DFT results

Calculations on FeB-type TiSi (space group Pnma, No. 62) ((001) plane strained biaxially by +1%) with LDA yield a density of states within about 0.2 eV of the Fermi level of 0.316 states/eV per atom, an energy relative to the unstrained cell of 2.978 meV/atom and a mean in-plane stress, positive in tension of 3.360 GPa.
Calculations on TaNbGe (space group Fmmm, No. 69) with WC yield a density of states within about 0.2 eV of the Fermi level of 0.646 states/eV per atom.
With PBEsol, we obtain for Ti2GaN (space group R-3m, No. 166) a density of states within about 0.2 eV of the Fermi level of 0.419 states/eV per atom and a mean Fermi velocity of 3.351 10⁵ m/s.
Calculations on MgCuGa (space group P-62m) with r2SCAN+SOC yield a density of states within about 0.2 eV of the Fermi level of 0.300 states/eV per atom.
With HSE06, we obtain for Ti6PdIn (space group Pm-3) (remark: doubtful: the average over energy may be far from the value at the Fermi level itself, and can even change the other way) a density of states within about 0.2 eV of the Fermi level of 0.499 states/eV per atom.
Calculations on AlCu (space group I4_1/amd, No. 141) with HISS yield a density of states within about 0.2 eV of the Fermi level of 0.274 states/eV per atom and a mean Fermi velocity of 10.64 10⁵ m/s.
Calculations on CrFe2ZnN (space group P4/mmm, No. 123) with r2SCAN+SOC yield a density of states within about 0.2 eV of the Fermi level of 0.770 states/eV per atom, a largest spin moment on one atom of 2.316 μB and a largest orbital moment on one atom, in size of 0.052 μB.
With optB88-vdW+SOC, we obtain for BaSrCaFeO6 (space group F-43m, No. 216) a density of states within about 0.2 eV of the Fermi level of 0.394 states/eV per atom, a largest spin moment on one atom of 2.219 μB and a largest orbital moment on one atom, in size of 0.003 μB.
Calculations on LaCo (space group R-3m, No. 166) with MS-PBEl (remark: doubtful: the average over energy may be far from the value at the Fermi level itself, and can even change the other way) yield a density of states within about 0.2 eV of the Fermi level of 1.325 states/eV per atom.
With SCAN+rVV10, we obtain for YCuC2 (space group Amm2, No. 38) a density of states within about 0.2 eV of the Fermi level of 0.204 states/eV per atom and a mean Fermi velocity of 5.602 10⁵ m/s.
Calculations on NiIn6 (space group P4/mmm, No. 123) with HISS+SOC yield a density of states within about 0.2 eV of the Fermi level of 0.362 states/eV per atom.
With HSE06, we obtain for WTiRu6 (space group P-6m2, No. 187) a density of states within about 0.2 eV of the Fermi level of 0.866 states/eV per atom.